1. La<sub>2</sub>PdCu<sub>4</sub>Ge<sub>3</sub> [P-4m2]: r2SCAN plasma frequency 3.89 eV, rms band velocity at the Fermi level 5.34 ×10⁵ m/s, product of resistivity and mean free path 19.2 ×10⁻¹⁶ Ω m², minimum unscreened plasma frequency 2.98 eV, ω<sub>p</sub>,max 4.27 eV, resistivity–mean free path product along the best axis 16.5 ×10⁻¹⁶ Ω m²
2. Y2Pd9Sb [P4/mmm]: r2SCAN plasma frequency 2.82 eV, rms band velocity at the Fermi level 5.54 ×10⁵ m/s, product of resistivity and mean free path 37.5 ×10⁻¹⁶ Ω m², minimum unscreened plasma frequency 2.27 eV, ω<sub>p</sub>,max 3.05 eV, resistivity–mean free path product along the best axis 33.3 ×10⁻¹⁶ Ω m²
3. RbV<sub>3</sub>F<sub>9</sub> [P6/mmm]: r2SCAN+U plasma frequency 1.16 eV, rms band velocity at the Fermi level 1.54 ×10⁵ m/s, product of resistivity and mean free path 65.2 ×10⁻¹⁶ Ω m², minimum unscreened plasma frequency 0.65 eV, ω<sub>p</sub>,max 1.78 eV, resistivity–mean free path product along the best axis 28.5 ×10⁻¹⁶ Ω m²
4. SrIn<sub>2</sub>Al<sub>2</sub> [I4/mmm]: r2SCAN plasma frequency 4.44 eV, rms band velocity at the Fermi level 8.83 ×10⁵ m/s, product of resistivity and mean free path 23.6 ×10⁻¹⁶ Ω m², minimum unscreened plasma frequency 2.41 eV, ω<sub>p</sub>,max 5.17 eV, resistivity–mean free path product along the best axis 18.0 ×10⁻¹⁶ Ω m²
5. GaSb<sub>2</sub>O<sub>6</sub> [P4<sub>2</sub>/mnm]: r2SCAN plasma frequency 3.02 eV, rms band velocity at the Fermi level 4.88 ×10⁵ m/s, product of resistivity and mean free path 28.7 ×10⁻¹⁶ Ω m², minimum unscreened plasma frequency 2.96 eV, ω<sub>p</sub>,max 3.04 eV, resistivity–mean free path product along the best axis 27.9 ×10⁻¹⁶ Ω m²
6. AgCr<sub>4</sub>SnSe<sub>8</sub> [F-43m]: r2SCAN plasma frequency 1.67 eV, rms band velocity at the Fermi level 2.95 ×10⁵ m/s, product of resistivity and mean free path 61.4 ×10⁻¹⁶ Ω m², charge-current spin polarization P<sub>j</sub> -40 %
7. RhPdAl<sub>2</sub> [P4/mmm]: r2SCAN plasma frequency 5.61 eV, rms band velocity at the Fermi level 8.12 ×10⁵ m/s, product of resistivity and mean free path 13.7 ×10⁻¹⁶ Ω m², minimum unscreened plasma frequency 4.71 eV, ω<sub>p</sub>,max 7.08 eV, resistivity–mean free path product along the best axis 9.40 ×10⁻¹⁶ Ω m²
8. NbFeAs [Pnma]: r2SCAN plasma frequency 2.06 eV, rms band velocity at the Fermi level 2.11 ×10⁵ m/s, product of resistivity and mean free path 26.3 ×10⁻¹⁶ Ω m², minimum unscreened plasma frequency 1.57 eV, ω<sub>p</sub>,max 2.60 eV, resistivity–mean free path product along the best axis 17.8 ×10⁻¹⁶ Ω m²
9. Ag7MgF12 [R-3]: r2SCAN plasma frequency 0.76 eV, rms band velocity at the Fermi level 1.19 ×10⁵ m/s, product of resistivity and mean free path 107 ×10⁻¹⁶ Ω m², minimum unscreened plasma frequency 0.73 eV, ω<sub>p</sub>,max 0.78 eV, resistivity–mean free path product along the best axis 105 ×10⁻¹⁶ Ω m²
10. Y<sub>2</sub>Rh<sub>2</sub>Zn [Immm]: r2SCAN plasma frequency 4.24 eV, rms band velocity at the Fermi level 5.27 ×10⁵ m/s, product of resistivity and mean free path 15.1 ×10⁻¹⁶ Ω m², minimum unscreened plasma frequency 3.62 eV, ω<sub>p</sub>,max 5.22 eV, resistivity–mean free path product along the best axis 10.2 ×10⁻¹⁶ Ω m²
11. SrZn<sub>2</sub>Ga<sub>5</sub> [Immm]: r2SCAN plasma frequency 4.97 eV, rms band velocity at the Fermi level 9.06 ×10⁵ m/s, product of resistivity and mean free path 19.9 ×10⁻¹⁶ Ω m², minimum unscreened plasma frequency 3.56 eV, ω<sub>p</sub>,max 6.68 eV, resistivity–mean free path product along the best axis 12.1 ×10⁻¹⁶ Ω m²
12. Y<sub>2</sub>CoRhAl<sub>4</sub> [Amm2]: r2SCAN plasma frequency 3.51 eV, rms band velocity at the Fermi level 3.65 ×10⁵ m/s, product of resistivity and mean free path 15.8 ×10⁻¹⁶ Ω m², minimum unscreened plasma frequency 3.07 eV, ω<sub>p</sub>,max 4.18 eV, resistivity–mean free path product along the best axis 11.8 ×10⁻¹⁶ Ω m²
13. NiIr<sub>5</sub> [Amm2]: r2SCAN plasma frequency 5.07 eV, rms band velocity at the Fermi level 3.59 ×10⁵ m/s, product of resistivity and mean free path 7.76 ×10⁻¹⁶ Ω m², minimum unscreened plasma frequency 3.83 eV, ω<sub>p</sub>,max 6.27 eV, resistivity–mean free path product along the best axis 5.45 ×10⁻¹⁶ Ω m²
14. Ta<sub>5</sub>MoMn<sub>4</sub> [P4/mmm]: r2SCAN plasma frequency 4.29 eV, rms band velocity at the Fermi level 4.19 ×10⁵ m/s, product of resistivity and mean free path 14.1 ×10⁻¹⁶ Ω m², minimum unscreened plasma frequency 3.52 eV, ω<sub>p</sub>,max 4.63 eV, resistivity–mean free path product along the best axis 12.0 ×10⁻¹⁶ Ω m²
15. Hf<sub>3</sub>Mn<sub>8</sub>Al [Cm]: r2SCAN plasma frequency 1.57 eV, rms band velocity at the Fermi level 1.44 ×10⁵ m/s, product of resistivity and mean free path 31.4 ×10⁻¹⁶ Ω m², minimum unscreened plasma frequency 1.33 eV, ω<sub>p</sub>,max 1.92 eV, resistivity–mean free path product along the best axis 23.1 ×10⁻¹⁶ Ω m²
16. TiPd6Sn [P4/mmm]: r2SCAN plasma frequency 2.88 eV, rms band velocity at the Fermi level 4.62 ×10⁵ m/s, product of resistivity and mean free path 28.7 ×10⁻¹⁶ Ω m², minimum unscreened plasma frequency 2.85 eV, ω<sub>p</sub>,max 2.89 eV, resistivity–mean free path product along the best axis 28.5 ×10⁻¹⁶ Ω m²
17. MnCo<sub>4</sub>Al<sub>5</sub> [P4/mmm]: r2SCAN plasma frequency 3.59 eV, rms band velocity at the Fermi level 4.43 ×10⁵ m/s, product of resistivity and mean free path 17.9 ×10⁻¹⁶ Ω m², minimum unscreened plasma frequency 1.75 eV, ω<sub>p</sub>,max 4.21 eV, resistivity–mean free path product along the best axis 12.8 ×10⁻¹⁶ Ω m²
18. LaPd<sub>2</sub>Au<sub>4</sub> [I4/mmm]: r2SCAN plasma frequency 4.42 eV, rms band velocity at the Fermi level 6.50 ×10⁵ m/s, product of resistivity and mean free path 17.3 ×10⁻¹⁶ Ω m², minimum unscreened plasma frequency 2.93 eV, ω<sub>p</sub>,max 5.00 eV, resistivity–mean free path product along the best axis 13.9 ×10⁻¹⁶ Ω m²
19. A15 Ti3Ir [Pm-3n]: r2SCAN plasma frequency 3.23 eV, rms band velocity at the Fermi level 2.59 ×10⁵ m/s, product of resistivity and mean free path 13.0 ×10⁻¹⁶ Ω m², charge-current spin polarization P<sub>j</sub> 9 %
20. Sc3MgPd12 [P4/mmm]: r2SCAN plasma frequency 4.36 eV, rms band velocity at the Fermi level 3.93 ×10⁵ m/s, product of resistivity and mean free path 12.1 ×10⁻¹⁶ Ω m², minimum unscreened plasma frequency 3.64 eV, ω<sub>p</sub>,max 4.68 eV, resistivity–mean free path product along the best axis 10.9 ×10⁻¹⁶ Ω m²
21. Sr<sub>7</sub>Nb<sub>6</sub>O<sub>21</sub> [R-3]: r2SCAN plasma frequency 1.84 eV, rms band velocity at the Fermi level 3.86 ×10⁵ m/s, product of resistivity and mean free path 56.4 ×10⁻¹⁶ Ω m², minimum unscreened plasma frequency 0.05 eV, ω<sub>p</sub>,max 2.25 eV, resistivity–mean free path product along the best axis 37.6 ×10⁻¹⁶ Ω m²
22. Mg8Rh [I4/mmm]: r2SCAN plasma frequency 5.18 eV, rms band velocity at the Fermi level 8.16 ×10⁵ m/s, product of resistivity and mean free path 15.7 ×10⁻¹⁶ Ω m², minimum unscreened plasma frequency 5.11 eV, ω<sub>p</sub>,max 5.22 eV, resistivity–mean free path product along the best axis 15.5 ×10⁻¹⁶ Ω m²
23. CoNi4Al5 [P4/mmm]: r2SCAN plasma frequency 6.10 eV, rms band velocity at the Fermi level 6.62 ×10⁵ m/s, product of resistivity and mean free path 9.03 ×10⁻¹⁶ Ω m², minimum unscreened plasma frequency 5.27 eV, ω<sub>p</sub>,max 6.47 eV, resistivity–mean free path product along the best axis 7.99 ×10⁻¹⁶ Ω m²
24. Sc<sub>5</sub>HfN<sub>5</sub> [C2/m]: r2SCAN plasma frequency 3.74 eV, rms band velocity at the Fermi level 4.93 ×10⁵ m/s, product of resistivity and mean free path 18.4 ×10⁻¹⁶ Ω m², minimum unscreened plasma frequency 3.29 eV, ω<sub>p</sub>,max 3.97 eV, resistivity–mean free path product along the best axis 16.0 ×10⁻¹⁶ Ω m²
25. NiPdCu<sub>2</sub> [P4/mmm]: r2SCAN plasma frequency 4.46 eV, rms band velocity at the Fermi level 4.04 ×10⁵ m/s, product of resistivity and mean free path 12.2 ×10⁻¹⁶ Ω m², minimum unscreened plasma frequency 4.44 eV, ω<sub>p</sub>,max 4.47 eV, resistivity–mean free path product along the best axis 11.6 ×10⁻¹⁶ Ω m²
26. Ce<sub>5</sub>Sb<sub>3</sub> [P6<sub>3</sub>/mcm]: r2SCAN+rVV10 plasma frequency 1.74 eV, rms band velocity at the Fermi level 2.63 ×10⁵ m/s, product of resistivity and mean free path 47.6 ×10⁻¹⁶ Ω m², minimum unscreened plasma frequency 1.39 eV, ω<sub>p</sub>,max 2.29 eV, resistivity–mean free path product along the best axis 31.1 ×10⁻¹⁶ Ω m²
27. SrPdSi<sub>2</sub> [Cmcm]: r2SCAN plasma frequency 4.88 eV, rms band velocity at the Fermi level 6.65 ×10⁵ m/s, product of resistivity and mean free path 14.5 ×10⁻¹⁶ Ω m², minimum unscreened plasma frequency 3.26 eV, ω<sub>p</sub>,max 5.89 eV, resistivity–mean free path product along the best axis 10.0 ×10⁻¹⁶ Ω m²
28. RhPd<sub>3</sub>Zn<sub>4</sub> [Pmmm]: r2SCAN plasma frequency 5.36 eV, rms band velocity at the Fermi level 9.23 ×10⁵ m/s, product of resistivity and mean free path 16.9 ×10⁻¹⁶ Ω m², minimum unscreened plasma frequency 5.16 eV, ω<sub>p</sub>,max 5.71 eV, resistivity–mean free path product along the best axis 14.1 ×10⁻¹⁶ Ω m²
29. Ca<sub>4</sub>Pt<sub>3</sub>Au [P4/mmm]: r2SCAN plasma frequency 4.70 eV, rms band velocity at the Fermi level 9.53 ×10⁵ m/s, product of resistivity and mean free path 22.0 ×10⁻¹⁶ Ω m², minimum unscreened plasma frequency 4.66 eV, ω<sub>p</sub>,max 4.72 eV, resistivity–mean free path product along the best axis 21.8 ×10⁻¹⁶ Ω m²
30. RhVO<sub>4</sub> (rhodium vanadate) [Cmmm]: r2SCAN plasma frequency 2.77 eV, rms band velocity at the Fermi level 2.79 ×10⁵ m/s, product of resistivity and mean free path 18.8 ×10⁻¹⁶ Ω m², minimum unscreened plasma frequency 2.43 eV, ω<sub>p</sub>,max 3.01 eV, resistivity–mean free path product along the best axis 16.1 ×10⁻¹⁶ Ω m²
31. Ti<sub>2</sub>Rh<sub>5</sub>Ir [Amm2]: r2SCAN plasma frequency 4.82 eV, rms band velocity at the Fermi level 4.19 ×10⁵ m/s, product of resistivity and mean free path 9.59 ×10⁻¹⁶ Ω m², minimum unscreened plasma frequency 4.73 eV, ω<sub>p</sub>,max 4.91 eV, resistivity–mean free path product along the best axis 9.00 ×10⁻¹⁶ Ω m²
32. LaRu<sub>4</sub>P<sub>12</sub> [Im-3]: r2SCAN plasma frequency 1.55 eV, rms band velocity at the Fermi level 2.12 ×10⁵ m/s, product of resistivity and mean free path 50.9 ×10⁻¹⁶ Ω m²